DFT results

formula	symmetry	method	formation energy from the elements [eV atom⁻¹]	lab value
In7 Si2	Cmcm, orthorhombic	r²SCAN	0.04	-
Fe1 Mo1 Sr1	P4/nmm, tetragonal	r²SCAN	0.09	-
Mn1 Ta7 Ti4	P4/mmm, tetragonal	r²SCAN	0.02	-
tau-MnAl	P4/mmm, tetragonal	r²SCAN	-0.32	MnAl (phase not stated): formation enthalpy = -0.225 eV/atom
CuSO4·H2O	P-1	r2SCAN+U	-1.28	formation enthalpy = -1085.8 kJ/mol for CuSO4(H2O)
O5 Sc2 Sn2	Pc, monoclinic	r2SCAN+rVV10	-2.74	-
Co4 Eu2 Ge1 P3	P4mm, tetragonal	r²SCAN	-0.79	-
H2 Mn1 N6 V11	Pm, monoclinic	r²SCAN	-0.93	-
ordered Hf₀.₂₅Zr₀.₂₅Ti₀.₅Mn₂	R3m, rhombohedral	r²SCAN	-0.12	-
TiCF7	P2	r2SCAN+U+rVV10	-2.79	-
Mn2SiO6	Pnnm	r2SCAN+U	-2.20	-
ordered SrMg₀.₅Hg₀.₅Sn	P3m1, trigonal	r2SCAN+rVV10	-0.65	-
Cr2 Sc1 Zn1	Pmma, orthorhombic	r²SCAN	-0.10	-
Mo1 Si1 Zr1	Pnma, orthorhombic	r²SCAN	-0.76	-
Mg1 Se5 Si2	I4̄2d, tetragonal	r2SCAN+rVV10	-0.72	-
Ag1 Ba1 Mo1 P3	P2, monoclinic	r²SCAN	-0.57	-